According to transition-state theory on ωB97M-V//r²SCAN+rVV10, dicarbonyl(cyclopentadienyl)cobalt adsorbed on a-HfO2 (6.7 OH/nm²) (1.19 nm² surface unit cell) (remark: not checked against measurements; one patch of a glass that a learned potential made) has a molecular desorption activation energy from the local Arrhenius slope at 250 °C of 0.90 eV, a log10 of the molecular desorption rate constant in s⁻¹ at 150 °C of 7.2, a log10 of the molecular desorption rate constant in s⁻¹ at 250 °C of 9.2, a log10 of the molecular desorption rate constant in s⁻¹ at 350 °C of 10.6 and a log10 of the molecular desorption rate constant in s⁻¹ at 450 °C of 11.6.